Simulation summary

We ran r²SCAN with semicore states on an O atom (bonded to 2 In and 1 Zn at 1.95 to 2.07 Å) in low-density a-InGaZnO4 (ρ = 5.24 g/cm³) (defect-free, quenched sample 1) (remark: such values missed their lab check; a learned potential made the glass) and found that its ¹⁷O quadrupolar coupling constant C_Q is 5.06 MHz.